Computed values

According to r²SCAN+rVV10, orthorhombic Na3ReBr8 [C222, orthorhombic] has an E_f of -1.00 eV/atom.
At the r2SCAN meta-GGA level, hexagonal ZrCoP [P63/mmc, hexagonal] shows an E_f of -1.09 eV/atom.
At the r²SCAN+U level, rhombohedral Na4FeIn3O8 [R-3m, rhombohedral] shows an E_f of -1.90 eV/atom.
At the r2SCAN meta-GGA level, monoclinic LaY9Si8 [P21, monoclinic] shows an E_f of -0.84 eV/atom.
At the r2SCAN meta-GGA level, tetragonal Sc2Al2Ge2C [I4/mmm, tetragonal] shows an E_f of -0.57 eV/atom.
At the r2SCAN meta-GGA level, tetragonal Mg5GaSn4 [P4/mmm, tetragonal] shows an E_f of -0.08 eV/atom.
At the r²SCAN+rVV10 level, monoclinic ReH2Cl6 [C2/c, monoclinic] shows an E_f of -0.76 eV/atom.
According to r²SCAN+rVV10, orthorhombic Cs2KHgCl5 [Cmc21, orthorhombic] has an E_f of -1.83 eV/atom.
At the r2SCAN meta-GGA level, monoclinic CeDyHo2N4 [P2/m, monoclinic] shows an E_f of -1.93 eV/atom.
According to r2SCAN meta-GGA, trigonal ordered Ba0.5Ca0.5SO4 [P-3m1, trigonal] has an E_f of -2.38 eV/atom.
At the r2SCAN meta-GGA level, triclinic U2NpPuS4 [P-1, triclinic] shows an E_f of -1.94 eV/atom.
At the r2SCAN meta-GGA level, tetragonal Ti2As [I4/mmm, tetragonal] shows an E_f of -0.93 eV/atom.